Computed values

| formula | theory | remark | log10 of the desorption rate constant in s⁻¹ at 200 °C | log10 of the desorption rate constant in s⁻¹ at 300 °C | log10 of the desorption rate constant in s⁻¹ at 400 °C |
|---|---|---|---|---|---|
| C2H2 adsorbed on Ti5Si3(0001) exposing both Si and Ti atoms | detailed balance with unit sticking on RPBE//rev-vdW-DF2 | the same calculation in rev-vdW-DF2 missed its lab check on binding energies; its magnetic state may differ from rev-vdW-DF2's; the program warned about an electronic state | -19.6 | -13.2 | -8.7 |
| CH2CCH2/IrSi(011), Si-terminated, axes b < a < c | detailed balance with unit sticking on optB88-vdW//rev-vdW-DF2 | the same calculation in rev-vdW-DF2 missed its lab check on binding energies | 1.2 | 4.1 | 6.2 |
| I2 adsorbed on NiSi(111) exposing both Ni and Si atoms | detailed balance with unit sticking on rev-vdW-DF2 | this method missed its lab check on binding energies; some starts fell apart, so it may be short-lived | 5.3 | 7.0 | 8.1 |
| CpH adsorbed on Si-terminated MnP-type RhSi(011) (axes b < a < c) | detailed balance with unit sticking on optB88-vdW//rev-vdW-DF2 | the same calculation in rev-vdW-DF2 missed its lab check on binding energies | 0.6 | 3.7 | 5.8 |
| NHNH adsorbed on TiN(100) exposing both N and Ti atoms | detailed balance with unit sticking on rev-vdW-DF2 | this method missed its lab check on binding energies | -3.9 | -0.3 | 2.2 |
| C2H2 adsorbed on CoSi(100) exposing both Co and Si atoms | detailed balance with unit sticking on optB88-vdW//rev-vdW-DF2 | the same calculation in rev-vdW-DF2 missed its lab check on binding energies | -2.7 | 0.8 | 3.2 |
| Ti(N(CH3)2)4 adsorbed on Al-terminated γ-TiAl(110) | detailed balance with unit sticking on optB88-vdW//rev-vdW-DF2 | the same calculation in rev-vdW-DF2 missed its lab check on binding energies | 5.1 | 8.1 | 10.2 |
| cyclo[C(CH2CH3)CH2CH2CH2CH]* on Ru/Si-terminated CsCl-type RuSi(110) | detailed balance with unit sticking on r2SCAN+rVV10//rev-vdW-DF2 | the same calculation in rev-vdW-DF2 missed its lab check on binding energies | 7.6 | 9.4 | 10.7 |